Task: estimate the r²SCAN with semicore states result for an O atom (bonded to 1 In and 2 Ga at 1.79 to 2.25 Å) in non-crystalline InGaZnO₄ formed by cooling at 3 kelvin per picosecond (defect-free, quenched sample 3) (remark: such values missed their lab check; a learned potential made the glass).
Answer: ¹⁷O quadrupole coupling C_Q (eQV_zz/h) 4.97 MHz

Q: What does HSE06 on r²SCAN geometries give for an O atom (bonded to 4 Zn; 3.95 Å from the defect) at an O vacancy (charge +2; the missing O was bonded to 1 In and 3 Zn; nearest metals Zn at 1.7 Å, In at 2.0 Å, Zn at 2.6 Å, Zn at 3.1 Å and Zn at 3.2 Å) in amorphous In-Zn mixed oxide with a molar In-to-Zn ratio of 1:3 (remark: such values missed their lab check; a learned potential made the glass)?
A: The ¹⁷O quadrupole coupling C_Q (eQV_zz/h) is 2.27 MHz.

Task: estimate the r2SCAN result for an O atom (bonded to 1 In and 3 Zn at 1.93 to 2.11 Å) in amorphous multicomponent oxide with In, Ga and Zn cations in a mole ratio of 1:3:6 (defect-free, quenched sample 1) (remark: such values missed their lab check; a learned potential made the glass).
Answer: ¹⁷O quadrupole coupling C_Q (eQV_zz/h) 2.28 MHz and EFG tensor asymmetry 0.37

Task: estimate the LAK on r²SCAN geometries result for an O atom (bonded to 1 In and 2 Ga; 2.87 Å from the defect) at interstitial H (charge +1; as a hydroxyl; nearest metals In at 2.6 Å, In at 2.8 Å, In at 2.8 Å, In at 3.0 Å and Ga at 3.1 Å) in amorphous multicomponent oxide with In, Ga and Zn cations in a mole ratio of 2:1:1 (remark: such values missed their lab check; a learned potential made the glass).
Answer: ¹⁷O quadrupole coupling C_Q (eQV_zz/h) 5.98 MHz

Task: estimate the HSE06 on r²SCAN geometries result for an O atom (bonded to 2 In, 1 Ga and 1 Zn; 2.91 Å from the defect) at interstitial H (charge -1; as H on metal; nearest metals In at 1.8 Å, Ga at 2.4 Å, Zn at 2.6 Å, Zn at 2.7 Å and Ga at 3.3 Å) in amorphous multicomponent oxide with In, Ga and Zn cations in a mole ratio of 1:1:4 (remark: such values missed their lab check; a learned potential made the glass; usually not the lowest form at this charge).
Answer: ¹⁷O quadrupole coupling C_Q (eQV_zz/h) -2.91 MHz